Simulation summary

compound; space group; system; method; remark; ΔEf [eV]
ordered ZnS₀.₃₇₅Te₀.₆₂₅; #6; neutral Zn-site vacancy (VZn) (site 1 of 8), 32-atom cell, from the pure elements; PBEsol; -; 2.10
Pt₂RuSc₃; #123; neutral Ru-on-Pt antisite defect (RuPt), 24-atom cell, from the pure elements; PET-OMAD-S (machine-learned potential); -; 1.23
Sn₂AlHf₅; #15; neutral Sn-on-Al antisite defect (SnAl), 32-atom cell, from the pure elements; r2SCAN+SOC; doubtful: it includes the strain energy of another functional's geometry; -0.02
Ga₇InN₇As; #6; neutral N-site vacancy (VN) (site 5 of 7), 32-atom cell, from the pure elements; r2SCAN+SOC; doubtful: it includes the strain energy of another functional's geometry; 3.50
Sr2Ag4ZnAl3; P-4m2; neutral Sr vacancy, 40-atom cell, from the pure elements; MACE-MPA-0 (machine-learned potential); -; 2.82
Ta2RuSi2; C2/m; neutral Ta vacancy, 30-atom cell, from the pure elements; BEEF-vdW; -; 2.67
Hg₂Rh; #123; neutral Hg-on-Rh antisite defect (HgRh), 24-atom cell, Rh-rich; LDA; doubtful: it includes the strain energy of another functional's geometry; 0.41
Ag₃Pd; #194; neutral Pd-site vacancy (VPd), 24-atom cell, Pd-rich; r2SCAN+SOC; doubtful: it includes the strain energy of another functional's geometry; 1.03
VTaB₃; #63; neutral vanadium-site vacancy (v_V), 50-atom cell, from the pure elements; PET-MAD-S 1.6 (machine-learned potential); -; 4.06
WNb₂TaS₈; #44; neutral W-on-Nb antisite defect (WNb), 24-atom cell, from the pure elements; MS-B86bl; doubtful: it includes the strain energy of another functional's geometry; 0.77
Cu2MoTe4; I-4; neutral Cu vacancy, 35-atom cell, from the pure elements; HSE06; doubtful: it includes the strain energy of another functional's geometry; 1.43
FrAsH; #12; neutral Fr-site vacancy (VFr), 36-atom cell, from the pure elements; r2SCAN; -; 1.64
NbOCl₂Br; #5; neutral O-site vacancy (VO), 30-atom cell, from the pure elements; MACE-MPA-0 (machine-learned potential); doubtful: it includes the strain energy of another functional's geometry; 4.10
W₇Ta; #115; neutral W-site vacancy (VW) (site 3 of 3), 32-atom cell, W-rich; PBEsol; -; 4.19
InYGeS₄; #4; neutral In-on-Y antisite defect (InY), 28-atom cell, from the pure elements; r2SCAN; doubtful: it includes the strain energy of another functional's geometry; 4.62
AgBa₂B₂O₆; #12; neutral Ag-site vacancy (VAg), 66-atom cell, from the pure elements; MACE-MPA-0 (machine-learned potential); -; 0.44
MnGeCl₄; #12; neutral Ge-on-Mn antisite defect (GeMn), 36-atom cell, from the pure elements; r2SCAN; doubtful: it includes the strain energy of another functional's geometry; 2.46
AgLaBaS₃; #12; neutral La-on-Ag antisite defect (LaAg), 36-atom cell, from the pure elements; r2SCAN+D3(BJ); -; -2.22
SrAg6Zn6; C2/m; neutral Ag interstitial, 26-atom cell, from the pure elements; GAM; doubtful: it includes the strain energy of another functional's geometry; 3.48
Nb12MoAl3; Pmmm; neutral Nb vacancy (site 1 of 5), 32-atom cell, from the pure elements; PBEsol; -; 3.27
In₂Sc₃YN₆; #10; neutral Sc-on-In antisite defect (ScIn), 24-atom cell, from the pure elements; PBEsol; -; -4.49
Zr3Ge3N8; Imm2; neutral Ge vacancy (5-fold site), 28-atom cell, from the pure elements; rMS-RPBEl; doubtful: it includes the strain energy of another functional's geometry; 2.61
In₇P₃As₄; #160; neutral In-site vacancy (VIn) (site 4 of 7), 42-atom cell, from the pure elements; LDA; doubtful: it includes the strain energy of another functional's geometry; 3.81
antiperovskite Ca₃GeN; -; neutral N-site vacancy (VN), 35-atom cell, from the pure elements; HSE06; doubtful: it includes the strain energy of another functional's geometry; 0.61